Relaxed structures from a DFT study of gaseous Co(CF3)(CO)4; name: tetracarbonyl(trifluoromethyl)cobalt

They can include metastable forms and fragments. An ion may have rearranged or come apart. Learned potentials proposed many of the starting structures.

The neutral form of Co(CF3)(CO)4 (5 C, 1 Co, 3 F and 4 O atoms, singlet), relaxed in ωB97X-D3(BJ):
13
pbc="F F F"
Co 0.197 0.183 -0.335
F -0.086 -1.79 1.627
C -0.704 -0.656 1.197
F -0.775 0.157 2.287
F -1.988 -1.019 0.928
C -1.13 1.442 -0.284
O -1.958 2.216 -0.244
C 1.653 0.356 0.758
O 2.549 0.459 1.446
C -0.084 -1.392 -1.222
O -0.262 -2.375 -1.76
C 1.035 0.966 -1.758
O 1.555 1.453 -2.64

The cation of Co(CF3)(CO)4 (5 C, 1 Co, 3 F and 4 O atoms, charge +1, doublet), relaxed in ωB97X-D3(BJ):
13
pbc="F F F"
Co 0.002 0.126 -0.423
F -0.272 -1.791 1.569
C -0.917 -0.714 1.091
F -1.107 0.122 2.125
F -2.12 -1.107 0.635
C -1.039 1.711 -0.014
O -1.631 2.633 0.22
C 1.592 0.46 0.732
O 2.454 0.621 1.431
C 0.398 -1.677 -1.019
O 0.636 -2.714 -1.368
C 0.778 0.934 -2.032
O 1.228 1.397 -2.948

The anion of Co(CF3)(CO)4 (5 C, 1 Co, 3 F and 4 O atoms, charge -1, doublet), relaxed in ωB97X-D3(BJ):
13
pbc="F F F"
Co 0.164 0.255 -0.286
F 0.662 -1.696 1.815
C -0.334 -0.851 1.348
F -0.67 -0.114 2.474
F -1.418 -1.7 1.193
C -1.456 1.005 -0.263
O -2.523 1.431 -0.205
C 1.541 1.007 0.66
O 2.389 1.453 1.291
C 0.424 -1.248 -1.213
O 0.55 -2.255 -1.757
C 0.573 1.323 -1.999
O 0.098 1.389 -3.058
